ZrO2 (P4_2/nmc), Er incorporated on the Zr sublattice | HSE06 (remark: this charge state isn't settled) | shortest Er–O bond length, q = +1: 2.16 Å | off-centre displacement of the Er atom at charge +1: 0.09 Å | shortest Er–O bond length, q = -1: 2.22 Å | off-centre displacement of the Er atom at charge -1: 0.00 Å
Cu2O (Pn-3m), Er incorporated on the Cu sublattice | r2SCAN | shortest Er–O bond length, q = +2: 2.11 Å | off-centre displacement of the Er atom at charge +2: 1.13 Å | shortest Er–O bond length, q = +1: 2.12 Å | off-centre displacement of the Er atom at charge +1: 1.09 Å | shortest Er–O bond length, q = 0: 2.12 Å | off-centre displacement of the Er atom at charge 0: 1.07 Å